Ir(211) with adsorbed CF3C(O)CCO; rev-vdW-DF2 (remark: this method missed its lab check); formation energy (against H2O(g), CH4(g), HF(g) and H2(g)) 6.14 eV